{"compound": "gas-phase reaction Te(tBu)Cl → TeCl + tBu", "method": "ωB97M(2)//PBE0-D3(BJ)", "remark": "spin-orbit coupling is treated only roughly", "BDE at 298 K [kJ mol⁻¹]": 214.5}
{"compound": "gas-phase reaction IrCp(CO)(PH3) → IrCp(PH3) + CO", "method": "PBE0-D3(BJ)", "remark": "not checked against measurements; a species has a lower, rearranged form", "BDE at 298 K [kJ mol⁻¹]": 307.8, "ΔS(298 K, 1 bar) for the reaction [J/(mol K)]": 167}
{"compound": "gas-phase reaction GeCl3Br → GeCl2Br + Cl", "method": "r²SCAN-D4//PBE0-D3(BJ)", "BDE at 298 K [kJ mol⁻¹]": 354.2}
{"compound": "gas-phase reaction Ag(hfac)(CNMe) → Ag(hfac) + CNMe", "system": "CNMe: methyl isocyanide, hfac: hexafluoroacetylacetonato", "method": "ωB97M(2)//PBE0-D3(BJ)", "remark": "not checked against measurements", "BDE at 298 K [kJ mol⁻¹]": 147.3}